DFT results

According to RPBE on r2SCAN+rVV10 geometries, one lithium atom on free-standing monolayer 1H-MoS2 with a vacancy of one molybdenum and all its six sulfur neighbours (remark: the same calculation in r2SCAN+rVV10 missed its lab check; the empty opening is metastable) has a maximum binding energy over all sites, relative to the free atom (positive = bound) of 3.08 eV, a transition-state energy for penetration relative to the free atom of -3.01 eV, an energy at the most stable site relative to an adatom on the pristine sheet of -1.67 eV and a transition-state energy for passing through the sheet, relative to an adatom on the pristine sheet of -1.61 eV.